DFT results

wurtz-stannite Ag2HgGeS4 (Pmn21) by DFT (PBEsol) => calculated band gap 0.16 eV
Al2 As3 In2 N1 (Amm2, orthorhombic), +6.75% [100]/[001] shear strain by hybrid DFT (HSE06) (remark: doubtful: the average over energy may be far from the value at the Fermi level itself, and can even change the other way) => density of states within about 0.2 eV of the Fermi level 0.061 states/eV per atom
RuSb (Pnma), +0.8% biaxial strain in the (010) plane by DFT (PBEsol) => density of states within about 0.2 eV of the Fermi level 0.966 states/eV per atom, energy relative to the unstrained cell 0.747 meV/atom, mean in-plane stress, positive in tension 0.900 GPa
Mo3 Nb3 Ni2 (P4mm, tetragonal) by hybrid DFT (HSE06) => formation energy 0.11 eV/atom